Computed values

formula	method	remark	dTS(ad–Cu), shortest, lowest-barrier hop [Å]	height h at the TS of the most favorable hop, above the top atom of the clean surface [Å]	Bader charge at the saddle point of the lowest-barrier hop [e]	abs(μ_spin) on the adatom (Hirshfeld, easiest-hop saddle) [μB]
a single Mo adatom on Cu(100) with Ni in a quarter of its top layer	r2SCAN+rVV10	functionals disagree on its spin; the added element's arrangement is assumed	2.47	2.01	0.38	4.32